First-principles data

According to HSE06 hybrid DFT, NiAl2 (space group Pnnm) (on the lattice of NiSi2) has an average DOS within approximately ±0.4 eV of the Fermi level of 0.371 states/eV per atom and a maximum phonon frequency at Γ (simulation cell) of 471.6 cm-1.
At the DFT (PBEsol) level, MgScB₄ (space group #47) (superlattice with 1/1 periodicity) shows an average DOS within approximately ±0.4 eV of the Fermi level of 0.203 states/eV per atom, an isotropic shear modulus μ (Hill approximation) of 166.8 GPa, an E_Hill of 380.5 GPa, a Drude ħω_p (rms average over x, y and z) of 4.797 eV, a directionally averaged resistivity–mean free path product of 14.36 10⁻¹⁶ Ω m² and a Poisson's ratio (Hill) of 0.140.
At the DFT (PBEsol) level, BaMo₂O₄ (space group #63) shows an average DOS within approximately ±0.4 eV of the Fermi level of 0.314 states/eV per atom, an isotropic shear modulus μ (Hill approximation) of 104.5 GPa, an E_Hill of 267.6 GPa, a maximum phonon frequency at Γ (simulation cell) of 590.3 cm-1, a Poisson's ratio (Hill) of 0.281 and a longitudinal sound speed in the polycrystalline material of 6.691 km/s.
According to r2SCAN+D3(BJ)-ATM, Ba₄Pt₂ZnCuSb₄ (space group #44) (uniaxial [001] strain of -3%, laterally clamped) has an average DOS within approximately ±0.4 eV of the Fermi level of 0.231 states/eV per atom, a total energy per atom referenced to zero strain of 10.42 meV per atom and a uniaxial stress (tension positive) of -3.887 GPa.
At the r2SCAN+D3(BJ) level, MgY₂ScN (space group #123) shows an average DOS within approximately ±0.4 eV of the Fermi level of 0.605 states/eV per atom.
At the DFT (PBEsol) level, Fe₈Co₂AlSn (space group #139) shows an average DOS within approximately ±0.4 eV of the Fermi level of 1.030 states/eV per atom, an electron spin polarization in an energy window around E_F of 3.04 %, an isotropic shear modulus μ (Hill approximation) of 93.31 GPa, an E_Hill of 237.0 GPa, an elastic constant C11 of 312.9 GPa and an elastic constant C12 of 55.30 GPa.
At the r2SCAN meta-GGA level, Ge4Sn (space group C2/m) shows an average DOS within approximately ±0.4 eV of the Fermi level of 0.034 states/eV per atom.
At the r2SCAN meta-GGA level, MnPdPt₂O₆ (space group #65) (remark: not the ground state) shows an average DOS within approximately ±0.4 eV of the Fermi level of 0.107 states/eV per atom, an electron spin polarization in an energy window around E_F of 13.15 %, a maximum phonon frequency at Γ (simulation cell) of 706.4 cm-1, a maximum local spin moment of 4.388 μ_B and a ΔE_mix vs. Cmmm MnPt₃O₆ and Cmmm MnPd₃O₆ of -32.18 meV per atom.
At the DFT-LDA level, InBi (space group #216) shows an average DOS within approximately ±0.4 eV of the Fermi level of 0.153 states/eV per atom.
According to HSE06 hybrid DFT, Y₆In₃PN₂ (space group #12) (at the lattice parameters of Sc₆In₃PN₂) has an average DOS within approximately ±0.4 eV of the Fermi level of 0.325 states/eV per atom.
At the r2SCAN meta-GGA level, Rh₃ZnGa₂ (space group #123) shows an average DOS within approximately ±0.4 eV of the Fermi level of 0.223 states/eV per atom.
According to DFT (PBEsol), W₂V₄C₅Si (space group #156) has an average DOS within approximately ±0.4 eV of the Fermi level of 0.639 states/eV per atom, an isotropic shear modulus μ (Hill approximation) of 161.0 GPa, an E_Hill of 408.8 GPa, an elastic constant C11 of 498.2 GPa, an elastic constant C12 of 195.8 GPa and an elastic constant C13 of 156.9 GPa.
At the MN15-L level, SrTaP₂O₈ (space group #12) shows an average DOS within approximately ±0.4 eV of the Fermi level of 0.281 states/eV per atom.
According to DFT-LDA, CsAg2Bi (space group Pmmn) (on the lattice of CsNa2Bi) has an average DOS within approximately ±0.4 eV of the Fermi level of 0.186 states/eV per atom.
At the LDA+U+SOC level, LaOs₂Si₂ (space group #139) shows an average DOS within approximately ±0.4 eV of the Fermi level of 0.544 states/eV per atom.
According to HSE06+D3(BJ), SbN₂Se₂ (space group #12) has an average DOS within approximately ±0.4 eV of the Fermi level of 0.265 states/eV per atom.
At the TM level, Ti₅Ga (space group #65) shows an average DOS within approximately ±0.4 eV of the Fermi level of 1.245 states/eV per atom.
According to SCAN+rVV10, AlAu (space group #164) (superlattice with 4/4 periodicity) (remark: doubtful) has an average DOS within approximately ±0.4 eV of the Fermi level of 0.300 states/eV per atom.
According to DFT (PBEsol), Ba₂Ni₂Pt (space group #164) has an average DOS within approximately ±0.4 eV of the Fermi level of 0.881 states/eV per atom, an isotropic shear modulus μ (Hill approximation) of 11.24 GPa, an E_Hill of 30.35 GPa, an elastic constant C11 of 112.0 GPa, an elastic constant C12 of 51.38 GPa and an elastic constant C13 of 5.93 GPa.
At the r2SCAN+SOC level, CdPbSnSe₂Te (space group #44) shows an average DOS within approximately ±0.4 eV of the Fermi level of 0.091 states/eV per atom.
According to DFT (PBEsol), Sr₄Sc₄InGa₃ (space group #107) has an average DOS within approximately ±0.4 eV of the Fermi level of 0.707 states/eV per atom, an isotropic shear modulus μ (Hill approximation) of 20.31 GPa, an E_Hill of 51.84 GPa, a maximum phonon frequency at Γ (simulation cell) of 237.6 cm-1, a ΔE_mix vs. P4/nmm SrScIn and P4/nmm SrScGa of 5.099 meV per atom and a Poisson's ratio (Hill) of 0.276.
At the HSE06 hybrid DFT level, TiNb₂ (space group #139) shows an average DOS within approximately ±0.4 eV of the Fermi level of 1.273 states/eV per atom.
According to SG4, Ag4InGa3Sb4 (space group Pm) has an average DOS within approximately ±0.4 eV of the Fermi level of 0.411 states/eV per atom.
At the r2SCAN+rVV10 level, Hf8Co2MgAg (space group I4/mmm) shows an average DOS within approximately ±0.4 eV of the Fermi level of 0.606 states/eV per atom, an electron spin polarization in an energy window around E_F of -5.91 % and a maximum local spin moment of 1.379 μ_B.